{"compound": "a single Ni adatom on bare TaC(100)", "method": "rev-vdW-DF2", "remark": "the same calculation in r2SCAN+rVV10 missed its lab check on metal adatoms; the program warned about an electronic state", "adatom adsorption energy E_ads (gas-phase atom as zero, negative if bound) [eV]": -3.759}
{"compound": "amorphous Ga₂O₃", "system": "Ga atom (bonded to 4 O at 1.81 to 1.94 Å), defect-free, melt-quenched sample 7", "method": "HSE06 on r2SCAN geometries", "remark": "such values missed their lab check; a learned potential made the glass", "gallium-71 quadrupolar coupling C_Q [MHz]": 15.4}
{"compound": "Al(111) (clean surface)", "system": "C atom (in C8H13Pt; bonded to 3 H and Pt; one of 2 alike) of the adsorbed product of the step Pt(MeCp)Me3 → Pt(MeCp)Me2* + Me*, adsorbed at an areal density of 0.91/nm²", "method": "r2SCAN ΔSCF on r2SCAN+rVV10 geometries", "remark": "not checked against measurements; the product may have lower forms", "C 1s XPS chemical shift vs. C bonded to 3 H and Pt in gas-phase (MeCp)PtMe3 (adsorbate-free surface work function added) [eV]": -1.38, "initial-state part of the C 1s shift (relative to C bonded to 3 H and Pt in gaseous Pt(MeCp)Me3, after adding the adsorbate-free surface's work function) [eV]": 0.45, "final-state (screening) part of the C 1s shift (relative to C bonded to 3 H and Pt in gaseous Pt(MeCp)Me3, after adding the adsorbate-free surface's work function) [eV]": -1.83}
{"compound": "amorphous Ga-Zn mixed oxide with a molar Ga-to-Zn ratio of 1:2", "system": "Ga atom (bonded to 4 O at 1.83 to 1.88 Å), defect-free, melt-quenched sample 3", "method": "HSE06 on r2SCAN geometries", "remark": "such values missed their lab check; a learned potential made the glass", "gallium-71 quadrupolar coupling C_Q [MHz]": 17.5}
{"compound": "shorted capacitor of polar (Pca21) Hf0.5Zr0.5O2 (001) on Ti-ended TiN(111) and under Au(111)", "system": "8 cation planes thick, ordered alloy, rock-salt TiN and fcc Au strained to fit the film, abrupt single-domain model, polarization counted from cubic fluorite, polarized away from the top interface", "method": "r2SCAN+rVV10", "remark": "not checked against measurements; the film became distorted at an interface", "out-of-plane zero-field polarization of the structure at the film center, relative to cubic fluorite [μC/cm²]": 34.8, "dielectric displacement at the film centre [μC/cm²]": 29.8, "out-of-plane strain at the film centre with respect to bulk constrained to the same in-plane lattice [%]": 0.5, "bulk value of the average out-of-plane cation–anion polar shift [Å]": 0.29}
{"compound": "a-SiO₂ (4.1 OH/nm²)", "system": "Nb atom (in F3Nb; bonded to 3 F, and to 3 O of the surface) of the adsorbed product of the step O-H* + O-NbF4* → (O)2NbF3* + HF (earlier: NbF5 monomer binds at O-H and loses F as HF), adsorbed at an areal density of 0.69/nm²", "method": "PBEsol ΔSCF on r2SCAN+rVV10 geometries", "remark": "not checked against measurements; one small patch, and a learned potential made the glass; the surface is metastable, as it has a lower form; the product may have lower forms; less sure, as electrons probably drifted into a level that the hole pulls down; less sure for a transition metal in a compound", "Nb 3d5/2 core-level shift with respect to Nb bound to 5 F atoms in gaseous NbF₅ [eV]": -2.36}
{"compound": "trinickel aluminide", "space_group": "No. 221", "system": "diffusion of interstitial P, path involves Ni kick-out, forming P_Ni", "method": "PBEsol on rescaled r2SCAN geometries", "remark": "not checked against measurements; run without spin, though r2SCAN would give the crystal moments", "3D migration energy barrier E_m without zero-point correction [eV]": 1.86, "3D diffusion barrier with r2SCAN zero-point correction [eV]": 1.81}
{"compound": "gas-phase abstraction Ir(MeCp)(chd) + O → Ir(cyclo[CH2CHCHCHCHCH])(MeCp) + OH", "system": "chd: 1,3-cyclohexadiene", "method": "ωB97X-D3(BJ)", "change in entropy from reactants to products at 298 K and 1 bar [J/(mol K)]": 32.0, "reaction zero-point energy change ΔE_ZPE [kJ mol⁻¹]": -16.0}
{"compound": "an O vacancy near the interface of La-doped HfO2/SiO2 on Si(001)", "system": "1.0 Å into the amorphous HfO2 from interface 2, the first interface of SiO2 with HfO2, total charge +1, reaction: H in the O vacancy → the vacancy + H on a nearby anion", "method": "HISS + transition-state theory with a kT/h prefactor", "remark": "one path at one site in one model; an end point may not be fully relaxed; may include a change elsewhere in the stack; not checked against measurements", "log10(k_rev/s⁻¹) with zero-point energy correction at 125 °C": 5.5, "log10(k_rev/s⁻¹) with zero-point energy correction at 400 °C": 8.8}
{"compound": "4H-SiC", "space_group": "P63mc", "system": "Al on Si's site next to Mg on Si's site, 4H polytype, charge 0, spin 3/2, on the hexagonal site of Si and the quasi-cubic site of Si, about Cs symmetry, nucleus: Si with 4 C at 1.85 to 1.89 Å, 3.84 Å from the atom with the most spin, mean of 4 alike", "method": "HSE06 hybrid DFT", "remark": "the isotropic part lacks core polarization", "A_iso(²⁹Si) [MHz]": 9.53, "axial spin-dipolar term b of the ²⁹Si A-tensor (A∥ = a_iso + 2b) [MHz]": -0.40}
{"compound": "monoclinic hafnia", "space_group": "No. 14", "system": "N–Nb defect pair (N_O–Nb_Hf), charge +1, spin 1/2, on the O site with 3 Hf at a mean 2.08 Å, about C1 symmetry, nucleus: O with 3 Hf at 2.02 to 2.16 Å, 2.8 Å from the atom with the most spin", "method": "DD-PBE0 on HSE06 geometries", "remark": "this charge is never the stable one", "¹⁷O isotropic hyperfine coupling constant [MHz]": -9.07, "A_dip(¹⁷O) (A∥ = A_iso + 2A_dip) [MHz]": -4.89, "¹⁷O quadrupole coupling constant [MHz]": 0.89, "∫(ρ↑ − ρ↓) dV over the atom's Voronoi cell [electrons]": 0.028}
{"compound": "CH₃ adsorbate on Ru(0001) predosed with 1.3 hfac per square nanometre", "system": "1.59 nm² cell, hfac: hexafluoroacetylacetonate", "method": "RPBE//rev-vdW-DF2", "remark": "the same calculation in rev-vdW-DF2 missed its lab check on clean surfaces", "adsorbate binding energy (negative = attractive) [eV]": -1.82}
{"compound": "2H-WSe2", "space_group": "P63/mmc", "system": "vacancy of W, net spin 3 μB at charge -1 and 2 μB at charge -2", "method": "r2SCAN meta-GGA", "remark": "the spin is unsure; an unsure charge correction", "ΔQ (-1/-2) [amu^½ Å]": 3.46, "maximum displacement of any atom between the q = -1 and q = -2 geometries [Å]": 0.16}
{"compound": "corundum (aluminum oxide)", "system": "interstitial Ir atom, charge +2, spin 1/2, about Ci symmetry, nucleus: O with 4 Al at 1.85 to 1.99 Å, 4.68 Å from the atom with the most spin, mean of 2 alike", "method": "HSE06 hybrid DFT", "¹⁷O principal hyperfine coupling constant (smallest in magnitude) [MHz]": -4.19, "intermediate-magnitude principal value of the ¹⁷O hyperfine tensor [MHz]": -4.20, "¹⁷O principal hyperfine coupling constant (largest in magnitude) [MHz]": -6.90, "core spin-polarisation contribution to A_iso(¹⁷O) [MHz]": 0.54}
{"compound": "zinc-blende GaSb", "space_group": "F-43m", "system": "S on Sb's site, charge +1, Td symmetry", "method": "PBEsol at r2SCAN's lattice", "mean bond length d_S–Ga from the defect S to its 4 nearest Ga atoms (64-atom host supercell, 1×1×1 k-mesh) [Å]": 2.549}
{"compound": "unsupported 6-cation-layer HfO₂ (-111) slab cleaved from the monoclinic P21/c phase", "system": "Hf-site Sc doping in the second metal layer, 2 Sc and 1 vacant O site per 44 Å² of film, uncapped", "method": "PBEsol on r2SCAN+rVV10 geometries", "remark": "not checked against measurements; includes a move of the O vacancy to the surface", "solution energy of scandium for host + bixbyite Sc₂O₃ → Sc-doped host + monoclinic HfO₂ [eV per Sc]": 0.438, "vacuum-level offset of the doped film minus that of the undoped film (dopant-side face relative to the opposite face) [eV]": -0.66}
{"compound": "second intermediate in the cleavage of the Al–N bond of the AlN cluster model AlF₂(H₂O)-NHAl(OH)₂(H₂O) by HF₂⁻ in aqueous solution", "system": "3 further explicit waters, etchant at 1 mol/L, a path on which the metal first binds the new group; at this point: with the bond whole and a new group other than water on the metal", "method": "B3LYP-D4/C-PCM", "aluminum–nitrogen separation along the bond to the leaving group [Å]": 2.043}
{"compound": "reaction TiCpCl3(g) + 15 AlH(CH3)2(g) → Al3Ti(s) + AlCp(g) + 10 Al(CH3)3(g) + AlCl3(g) + 15/2 H2(g)", "method": "ωB97M-V with measured sublimation enthalpies and rev-vdW-DF2's formation energy of the solid", "remark": "this method missed its lab check", "heat of reaction at 298 K (ΔH) [eV]": -6.36}
{"compound": "a rearranged form of hydroxylated tetragonal SrTiO3(001), SrO-ended, with OH that bridge two Sr and lattice OH, after adsorbing 1.7 HCl per nm²", "system": "1.21 nm² cell", "method": "r2SCAN+rVV10", "remark": "a rebuilt layer, which a real surface needn't reach", "average Bader charge on added H atoms coordinated to 1 O [e]": 0.64, "mean length of the H-O bonds formed by added H with O coordination number 1 [Å]": 0.997}
{"compound": "gas-phase reaction BH3(py) → BH3 + pyridine", "system": "py: pyridine", "method": "a collision-limit estimate on ωB97M-V//PBE0-D3(BJ)", "remark": "not checked against measurements", "log₁₀ of the upper-bound high-pressure-limit rate coefficient in s⁻¹ at 200 °C": 2.6}
{"compound": "non-crystalline In–Ga–Zn oxide with [In]:[Ga]:[Zn] = 2:1:1", "system": "In atom (bonded to 5 O; to 6 O without the defect; 3.84 Å from the defect) at an O vacancy with one H 2.1 Å away (charge -1; as H on metal; the missing O was bonded to 2 In and 1 Ga; the metals nearest to the vacant site are Ga at 1.5 Å, In at 1.7 Å, In at 2.3 Å, Ga at 3.8 Å and In at 3.9 Å)", "method": "LAK on r2SCAN geometries", "remark": "such values missed their lab check, which had only other elements; a learned potential made the glass; metals trap two of the electrons, and in HSE06 such forms are almost never as stable as charge +1", "¹¹⁵In quadrupolar coupling constant C_Q [MHz]": 268}
{"compound": "gaseous AlCl3(py)", "system": "name: trichloro(pyridine)aluminium", "method": "binary-encounter-Bethe (BEB) theory on G0W0 levels//ωB97X-D3(BJ)", "remark": "not checked against measurements", "total ionization cross section at an incident electron energy of 100 eV [Å²]": 24.5, "total ionization cross section at an incident electron energy of 200 eV [Å²]": 19.1, "total ionization cross section at an incident electron energy of 500 eV [Å²]": 11.0, "total ionization cross section at an incident electron energy of 1000 eV [Å²]": 6.63}
{"compound": "an O vacancy with added F near the interface of amorphous SiO2 on amorphous InGaZnO4 (model 2)", "system": "6.4 Å into the amorphous InGaZnO4 from interface 2", "method": "r2SCAN meta-GGA", "remark": "one site in one model; includes a wider rearrangement of the stack; a lower structure may be missing; not checked against measurements", "fluorine binding energy with respect to interstitial F 7.0 Å into amorphous InGaZnO₄ (positive = bound), Fermi level at the valence-band maximum of amorphous InGaZnO₄ [eV]": 1.12}
{"compound": "an extra Ga atom in amorphous Ti35Al15N50", "system": "relaxed from the largest voids, mean over sites", "method": "r2SCAN meta-GGA", "remark": "a learned potential made the glass", "Bader charge of Ga at rest [e]": 0.66, "atomic volume of Ga at its relaxed site from Bader analysis [Å³]": 14.2, "Ga magnetic moment at the energy minimum [μB]": 0, "nearest-neighbor distance of Ga in the relaxed structure [Å]": 2.00}
{"compound": "zinc-blende gallium(III) phosphide", "space_group": "No. 216", "system": "Ga-site Hf, net magnetization 0 μB (q = +1), 1 μB (q = 0)", "method": "HSE06 hybrid DFT", "ΔQ (+1/0) [amu^½ Å]": 1.12, "maximum displacement of any atom between the q = +1 and q = 0 geometries [Å]": 0.04}
{"compound": "third intermediate, H₃PO₄(aq) cleavage of Ge-O in Ge(OH)₃-OGe(OH)₃ (cluster model of GeO₂)", "system": "1 further explicit water, etchant at 1 mol/L, associative path; at this point: adduct", "method": "ωB97M-V/SMD//B3LYP-D4", "Ge–O(leaving group) Wiberg bond index": 0.29, "IAO-derived charge of the germanium center [e]": 1.76, "IAO charge on the leaving O [e]": -0.78}
{"compound": "oxygen atom transfer between Ir(CH₂CHCH₂)(CO)₃ and N₂O to give IrO(CH₂CHCH₂)(CO)₃ and N₂ in the gas phase", "method": "transition-state theory with Eckart tunneling on ωB97M-V//ωB97X-D3(BJ)", "remark": "this method missed its lab check on rates; the pair may be trapped as a complex; a far lower saddle may exist", "log₁₀ of the rate coefficient in cm³ molecule⁻¹ s⁻¹ at 100 °C in the high-pressure limit": -38.1, "log₁₀ of the rate coefficient in cm³ molecule⁻¹ s⁻¹ at 200 °C in the high-pressure limit": -32.7, "log₁₀ of the rate coefficient in cm³ molecule⁻¹ s⁻¹ at 300 °C in the high-pressure limit": -29.2, "log₁₀ of the rate coefficient in cm³ molecule⁻¹ s⁻¹ at 400 °C in the high-pressure limit": -26.7}
{"compound": "polar o-phase (Pca21) Hf₀.₅Zr₀.₅O₂(001) capacitor with NiO₂-terminated LaNiO₃(001) top and bottom electrodes shorted together", "system": "8 cation planes thick, ordered alloy, cubic perovskite LaNiO3 strained to fit the film, abrupt single-domain model, polarization counted from cubic fluorite", "method": "RPBE on r2SCAN+rVV10 geometries", "remark": "the same calculation in HSE06 missed its lab check; the electrode is strained by up to 6.2%; an electrode reconstructed; a band edge is near the Fermi level in r2SCAN+rVV10, so carriers may spill into the film", "electron Schottky barrier height with polarization pointing away from the interface [eV]": 4.02, "Φ_n (P pointing toward the interface) [eV]": 3.97, "hole injection barrier at the electrode from which the polarization points away [eV]": 0.14, "hole injection barrier at the electrode to which the polarization points [eV]": 0.19}
{"compound": "Si–O bond cleavage in Si(OH)₂F-OSi(OH)₃ (a cluster model of SiO₂) by H₃PO₄ in aqueous solution", "system": "1 M etchant, 2 more waters treated explicitly, associative channel", "method": "ωB97M-V/SMD//B3LYP-D4", "remark": "this method missed its lab check", "gas-phase electronic energy term in the Gibbs free energy barrier ΔG‡ at 25 °C [kJ mol⁻¹]": 42.5, "continuum solvation contribution to the Gibbs energy of activation at 25 °C [kJ mol⁻¹]": 10.7, "zero-point energy contribution to the Gibbs free energy of activation at 25 °C [kJ mol⁻¹]": -6.7, "thermal enthalpy contribution to ΔG‡ at 25 °C [kJ mol⁻¹]": -2.1, "activation entropy term −TΔS‡ at 25 °C [kJ mol⁻¹]": 5.9}
{"compound": "Mn diffusion along the Σ11 [1-10] symmetric tilt boundary with a (113) boundary plane in fcc Rh", "method": "RPBE", "remark": "the same calculation in r2SCAN missed its lab check", "Q ∥ [1-10] (incl. any defect formation) [eV]": 2.16, "Q ∥ [33-2] (incl. any defect formation) [eV]": 2.93, "activation energy in the easiest direction minus the bulk value [eV]": -1.17, "activation energy of the triple product sδD_gb minus that of bulk diffusion (easiest direction) [eV]": -1.23}
{"compound": "a single Ir adatom at an A step (with a square microfacet) of Ni(111)", "method": "transition-state theory on RPBE", "remark": "the same calculation in r2SCAN+rVV10 missed its lab check on barriers; the prefactor is assumed, and may be tenfold off; only a scale, as the barrier is under 3 kT", "frequency per pathway of exchange descent at the step edge at 25 °C [s⁻¹]": 2.7e+11, "frequency per pathway of exchange descent at the step edge at 100 °C [s⁻¹]": 4e+11, "frequency per pathway of exchange descent at the step edge at 250 °C [s⁻¹]": 6.3e+11, "frequency per pathway of exchange descent at the step edge at 400 °C [s⁻¹]": 8e+11}
{"compound": "zinc-blende ZnS(110), with one H2S for each top Zn, a third of them split into SH and H", "system": "C atom (in C2H5Zn; bonded to 3 H and C) of the adsorbed product of the step S-H* + ZnEt2 → S-ZnEt* + C2H6, coverage 0.82 per nm²", "method": "r2SCAN on r2SCAN+rVV10 geometries", "remark": "the surface is metastable, as it has a lower form; the product may have lower forms", "ground-state Bader charge of C [e]": 0.00, "q_Bader(C) with the core hole (hole charge included) [e]": -1.05, "Bader electrons gained by the adsorbate upon core-hole creation (overestimates the charge transfer)": 0.16}